Cr₃SiTe₄ (space group #65) | DFT (r2SCAN) | calculated band-gap energy 0.00 eV
Ir₅Ta₄As₅ (space group #82) | DFT (PBEsol) | calculated band-gap energy 0.49 eV